Fe6GeSi (P4/mmm) / r2SCAN+SOC / magnetocrystalline anisotropy constant: 0.0097 MJ/m³ / E_MAE: 0.0010 meV per magnetic atom
Cr1 K1 S4 Zr1 (Pm, #6) / r2SCAN+SOC / magnetocrystalline anisotropy constant: 0.013 MJ/m³ / E_MAE: 0.014 meV per magnetic atom
Ni3 Pt12 Rh1 (P4/mmm, #123) / r2SCAN+SOC / magnetocrystalline anisotropy constant: -1.91 MJ/m³ / E_MAE: -0.69 meV per magnetic atom
Al1 Co2 Mg2 (Immm, #71) / r2SCAN+SOC / magnetocrystalline anisotropy constant: 0.51 MJ/m³ / E_MAE: 0.12 meV per magnetic atom
Au6 Mn1 (P4/mmm, #123) / r2SCAN+SOC / magnetocrystalline anisotropy constant: 0.12 MJ/m³ / E_MAE: 0.094 meV per magnetic atom
Al5 Co4 V1 (P4/mmm, #123) / r2SCAN+SOC / magnetocrystalline anisotropy constant: 0.21 MJ/m³ / E_MAE: 0.031 meV per magnetic atom
Ni1 Pd1 V2 (P4/mmm, #123) / r2SCAN+SOC / magnetocrystalline anisotropy constant: 0.034 MJ/m³ / E_MAE: 0.0055 meV per magnetic atom
Mn2 O6 Sn1 Ti1 (R3, #146) / r2SCAN+SOC / magnetocrystalline anisotropy constant: -0.056 MJ/m³ / E_MAE: -0.020 meV per magnetic atom
Ca2 O5 Rh1 Sr1 (Immm, #71) / r2SCAN+SOC / magnetocrystalline anisotropy constant: 0.19 MJ/m³ / E_MAE: 0.14 meV per magnetic atom
Ni4Ir2GaSi (P-4m2) / r2SCAN+SOC / magnetocrystalline anisotropy constant: 2.11 MJ/m³ / E_MAE: 0.63 meV per magnetic atom / μ₀H_K: 16 T / hardness parameter κ: 4.90 / upper limit of the energy product: 22 kJ/m³
Cu1 Ni5 Pd6 (Immm, #71) / r2SCAN+SOC / magnetocrystalline anisotropy constant: 0.81 MJ/m³ / E_MAE: 0.16 meV per magnetic atom / μ₀H_K: 4.3 T / hardness parameter κ: 2.14 / upper limit of the energy product: 44 kJ/m³
Co3 Ga2 Y1 (P6/mmm, #191) / r2SCAN+SOC / magnetocrystalline anisotropy constant: -0.23 MJ/m³ / E_MAE: -0.043 meV per magnetic atom
Al2 Co1 Pt9 (P4/mmm, #123) / r2SCAN+SOC / magnetocrystalline anisotropy constant: 0.62 MJ/m³ / E_MAE: 0.68 meV per magnetic atom / μ₀H_K: 6.8 T / hardness parameter κ: 3.85 / upper limit of the energy product: 10 kJ/m³
Fe1 Sb2 Sc3 Zr3 (P-62m, #189) / r2SCAN+SOC / magnetocrystalline anisotropy constant: -0.34 MJ/m³ / E_MAE: -0.43 meV per magnetic atom
Mn3Ni2 (P4/mmm) / r2SCAN+SOC / magnetocrystalline anisotropy constant: -0.77 MJ/m³ / E_MAE: -0.062 meV per magnetic atom
C1 Mn2 Zn1 (P63/mmc, #194) / r2SCAN+SOC / magnetocrystalline anisotropy constant: 0.39 MJ/m³ / E_MAE: 0.056 meV per magnetic atom
CoGa3 (Cmcm) / r2SCAN+SOC / magnetocrystalline anisotropy constant: 0.0037 MJ/m³ / E_MAE: 0.0013 meV per magnetic atom
Nb3CoC (Cmcm) / r2SCAN+SOC / magnetocrystalline anisotropy constant: 0.22 MJ/m³ / E_MAE: 0.098 meV per magnetic atom
Ni10 Sc1 Zr1 (Pmmm, #47) / r2SCAN+SOC / magnetocrystalline anisotropy constant: 0.22 MJ/m³ / E_MAE: 0.021 meV per magnetic atom / μ₀H_K: 2.1 T / hardness parameter κ: 2.02 / upper limit of the energy product: 13 kJ/m³
Co6 Fe5 Si1 (Immm, #71) / r2SCAN+SOC / magnetocrystalline anisotropy constant: 0.12 MJ/m³ / E_MAE: 0.0094 meV per magnetic atom / μ₀H_K: 0.14 T / hardness parameter κ: 0.18 / upper limit of the energy product: 228 kJ/m³
Ba1 Cr1 S3 (P63/mmc, #194) / r2SCAN+SOC / magnetocrystalline anisotropy constant: 0.15 MJ/m³ / E_MAE: 0.10 meV per magnetic atom
Cr2 N1 (Pbcn, #60) / r2SCAN+SOC / magnetocrystalline anisotropy constant: 0.11 MJ/m³ / E_MAE: 0.010 meV per magnetic atom
MgTi2Fe8Ga (R3m) / r2SCAN+SOC / magnetocrystalline anisotropy constant: -0.0024 MJ/m³ / E_MAE: -0.0002 meV per magnetic atom
B2 Cr1 Nb2 (P4/mbm, #127) / r2SCAN+SOC / magnetocrystalline anisotropy constant: -0.21 MJ/m³ / E_MAE: -0.073 meV per magnetic atom